{"formula": "Si at the Σ3 (111)[1-10] symmetric tilt grain boundary in bcc W", "case": "substituting for W 2.0 Å from the boundary plane, one solute atom per 0.70 nm²", "xc": "r²SCAN", "remark": "this method missed its lab check", "segregation energy ΔE_seg from a bulk W substitutional site (negative if bound) [eV]": -0.54}